Simulation summary

ReSeTe (#187) by PBE (remark: doubtful: it includes the strain energy of another functional's geometry) -> formation energy 0.18 eV per atom